Al₂Ni₃Sb₂ (Cm) was studied in r2SCAN, where its electronic density of states near the Fermi level (within about 0.2 eV) equals 0.399 states/eV per atom.

InGa2PBi2 (I-4m2) (+3% biaxial strain in the (001) plane) was studied in LDA, where its electronic density of states near the Fermi level (within about 0.2 eV) equals 0.176 states/eV per atom.